formula & space group & case & functional & remark & result & lab value \\
\hline
In$_2$Ge$_2$O$_7$ & Fd$\bar{3}$m & point defect Na$_\text{Ge}$, substitution level 1/8 & r2SCAN & - & calculated widest DOS gap near the Fermi level E$_F$ 1.709 eV; calculated highest occupied to lowest unoccupied eigenvalue gap 0.000 eV & undoped In2Ge2O7 (C2/m): band gap = 4.43 eV \\
PdNi4AlP & P4/mmm & Co substituting for Pd, 1 in 4 & r2SCAN & doubtful: the average over energy may be far from the value at the Fermi level itself, and can even change the other way & density of electronic states g(E) within roughly 0.4 eV on either side of the Fermi level 0.417 states/eV per atom & - \\
AgIBr$_2$ & C2/m & point defect Cd$_\text{Ag}$, substitution level 1/8 & HSE06 & - & calculated highest occupied to lowest unoccupied eigenvalue gap 0.000 eV & - \\
Mo$_2$Si & P$\bar{3}$1m & - & r2SCAN & - & cell volume per atom 17.6 Å³/atom & - \\
Na2ZnSiSe4 & I-4 & (100) surface, 10.0 Å film & HISS & - & calculated E$_g$^dir 3.657 eV & - \\
Cs$_2$SnHgBr$_6$ & Fm$\bar{3}$m & - & PBEsol & - & calculated highest occupied to lowest unoccupied eigenvalue gap 0.000 eV; calculated widest DOS gap near the Fermi level E$_F$ 0.220 eV & - \\
Mn$_3$FeCoPd$_2$Ni & C2/m & - & HISS & - & calculated bandgap 0.00 eV & - \\
RuRh4Al5 & P4/mmm & Pd substituting for Ru, 1 in 4 & HSE06 & - & density of electronic states g(E) within roughly 0.4 eV on either side of the Fermi level 0.135 states/eV per atom & - \\
Sc$_5$Si$_2$Te$_2$ & - & (001)-cut slab, thickness t ≈ 11 Å (ordered-cell indices) & HISS & - & calculated bandgap 0.00 eV & - \\
Ti$_2$NbMoC$_4$ & R$\bar{3}$m & - & r2SCAN & - & a 3.084 Å; lattice constant c 30.40 Å; ρ$_{calc}$ 6.615 g/cm³; average distance from each atom to its closest neighbor 2.178 Å; shortest interatomic distance 2.169 Å & - \\
ScTiN (100) surface & Pnma & 10.6 Å thick layer & PBEsol & doubtful: the cells may differ in a second way, such as a distortion that only some of them made, so their differences needn't come from the stated change & work function φ 3.40 eV & - \\
MgZnSi$_2$P$_4$ & I$\bar{4}$ & point defect In$_\text{Mg}$, substitution level 1/5 & r2SCAN & - & a 5.522 Å; lattice constant c 10.45 Å; average distance from the dopant site to its 4 nearest neighbors 2.534 Å; lattice volume change on a per-atom basis 0.036 % & - \\
MgCd$_3$SeTe$_3$ & R3m & neutral point defect V$_\text{Te}$ (site 3 of 3), 32-atom supercell & evGW@r2SCAN & - & calculated widest DOS gap near the Fermi level E$_F$ 1.506 eV; calculated highest occupied to lowest unoccupied eigenvalue gap 1.506 eV & - \\
Fe$_3$Al$_2$Si & P$\bar{3}$m1 & point defect Ru$_\text{Fe}$ (8-fold site), substitution level 1/27 & PBEsol & - & density of electronic states g(E) within roughly 0.4 eV on either side of the Fermi level 0.903 states/eV per atom; spin polarization near the Fermi level -29.26 %; total spin magnetic moment of the cell 8.266 μB; maximum local spin moment 0.451 μB & - \\
AgBiOSe & P4/nmm & - & PBEsol & - & elastic stiffness coefficient c$_{13}$ 57.85 GPa; elastic stiffness coefficient c$_{33}$ 100.5 GPa; elastic stiffness coefficient c$_{44}$ 36.04 GPa; Poisson's ratio (Voigt–Reuss–Hill average) 0.306; v$_L$ (polycrystal) 3.793 km/s; transverse acoustic velocity v$_T$ in polycrystalline form 2.004 km/s & - \\
AsO2 & - & P substituting for O (site 1 of 3) in a sheet, 1 in 16 & HSE06 & doubtful: it includes the strain energy of another functional's geometry & ΔE$_{sub}$ 3.50 eV & - \\
Pb3Sn3SeTe5 & P2/m & (110) surface, 7.7 Å film & LDA & doubtful: it includes the strain energy of another functional's geometry & surface formation energy 0.47 J/m2 & - \\
Pd2BiO4 & P-1 & In substituting for Bi, 1 in 4 & v2-sregTM & - & density of electronic states g(E) within roughly 0.4 eV on either side of the Fermi level 0.208 states/eV per atom & - \\
Sr$_2$CaAu$_2$ & P4/mbm & point defect Cd$_\text{Ca}$, substitution level 1/6 & SevenNet-0 (machine-learned potential) & - & ΔE$_{sub}$ -0.19 eV & - \\
Li2CdSiS3Te & Cm & - & PBEsol & - & a 8.066 Å; lattice constant b 7.829 Å; lattice constant c 6.810 Å; ρ$_{calc}$ 3.535 g/cm³; average distance from each atom to its closest neighbor 2.300 Å; S–neighbour distance averaged over the 4 closest atoms 2.386 Å & - \\
Ag4In5 & - & (100) film, about 10 Å thick, with Sn for the outermost In & PBEsol & - & average distance from each atom to its closest neighbor 2.860 Å; height difference Δz between the highest and lowest atoms 9.752 Å; shortest interatomic distance between a substituted site and the remainder of the film 2.877 Å & - \\
hexagonal BaTiO$_3$ & - & point defect Sc$_\text{Ti}$ (site 1 of 2), substitution level 1/6 & r2SCAN & - & a 5.771 Å; lattice constant c 14.11 Å; lattice volume change on a per-atom basis 2.695 % & - \\
Pd5Au & C2/m & - & PBEsol & - & lowest Γ-point phonon frequency excluding acoustic modes (imaginary reported as negative) 98.18 cm^-1 & - \\
Mo3WCo2Ni8Cu2 & I4/mmm & - & PBEsol & - & ΔE$_f$ 0.17 eV atom⁻¹ & - \\